First-principles data

Calculations on a (001)-oriented RuRh$_{4}$ surface (space group I4/m) (3.8 Å film) with r²SCAN yield a density of states within about 0.2 eV of the Fermi level of 2.015 states/eV per atom.
Calculations on HfFe$_{4}$Ni (space group F-43m) with PBEsol+DMFT yield a largest lasting moment of a d shell in the paramagnet of 1.346 μB, a largest instantaneous moment of a d shell of 2.156 μB and a mass enhancement of the quasiparticles of 3.064.
With r²SCAN, we obtain for a (100)-oriented PdTe$_{5}$ surface (space group P2/m) (10.2 Å film) a density of states within about 0.2 eV of the Fermi level of 0.543 states/eV per atom.
With PBEsol, we obtain for a (010)-oriented Au$_{2}$Zn$_{2}$Al surface (space group Cmc2$_{1}$) (13.7 Å film) a density of states within about 0.2 eV of the Fermi level of 0.367 states/eV per atom.
Calculations on neutral He$_\text{i}$ in Cu$_{2}$InO$_{4}$ (space group I4$_{1}$/a) (28-atom cell) with MS-PBEl (remark: doubtful: the smearing may have much effect on the result) yield a net spin moment of the cell of 3.988 μB.
With r2SCAN+SOC, we obtain for Cd$_\text{Ga}$ (14-fold site) in Ru$_{3}$PtGa$_{4}$ (space group R-3m) (1 in 16) a density of states within about 0.4 eV of the Fermi level of 0.394 states/eV per atom.
With r2SCAN+SOC, we obtain for K$_{4}$W$_{2}$OCl$_{10}$ (space group I4/mmm) a density of states within about 0.4 eV of the Fermi level of 0.519 states/eV per atom.
With PBEsol, we obtain for the (010) surface of CuCd2InSe4 (space group Cm) (4.2 Å film) a surface energy of 0.30 J/m2.
With r²SCAN, we obtain for Se$_\text{O}$ (2-fold site) in IrCu$_{2}$O$_{5}$ (space group C2/c) (1 in 30) a density of states within about 0.4 eV of the Fermi level of 0.626 states/eV per atom.
Calculations on Nb$_{3}$MoAs$_{6}$ (space group Cm) with HSE06 yield a density of states within about 0.4 eV of the Fermi level of 0.328 states/eV per atom.
Calculations on a slab cut parallel to the (101) plane of TaRu$_{5}$Si$_{4}$ (about 9 Å thick (on the ordered crystal's own axes), with Co for the outermost Ru) with r²SCAN (remark: doubtful) yield a work function of 4.79 eV.
Calculations on neutral Va$_\text{Pd}$ (site 1 of 5) in PtPd$_{12}$Sn$_{3}$ (space group P4/mmm) (32-atom cell, from the pure elements) with vdW-DF2 (remark: doubtful: it includes the strain energy of another functional's geometry) yield a formation energy of -0.06 eV.
With LDA, we obtain for RhPt$_{3}$ (space group Fmmm) a density of states within about 0.4 eV of the Fermi level of 1.599 states/eV per atom.
Calculations on a neutral Pt vacancy in Hf2PtSi2 (space group P4/mbm) (40-atom cell) with r2SCAN+D3(BJ)-ATM yield a density of states within about 0.4 eV of the Fermi level of 0.348 states/eV per atom.
Calculations on a (001)-oriented Ta$_{4}$Mo$_{3}$ surface (space group C2/m) (14.1 Å film) with r²SCAN yield a surface energy of 3.29 J/m2.
With HSE06, we obtain for YIrSi (space group Pnma) (remark: doubtful: it includes the strain energy of another functional's geometry) a formation energy of -1.22 eV/atom.